DFT results

Task: estimate the r²SCAN result for ScAlN2 (I41/amd) (+0.75% isotropic strain within the (001) plane).
Answer: energy relative to the unstrained cell 1.244 meV/atom and mean in-plane stress, positive in tension 2.912 GPa

Task: estimate the SevenNet-0 (machine-learned potential) result for Al5Sb3As2 (Cm) (+2.25% isotropic strain within the (001) plane).
Answer: energy relative to the unstrained cell 6.523 meV/atom and mean in-plane stress, positive in tension 1.709 GPa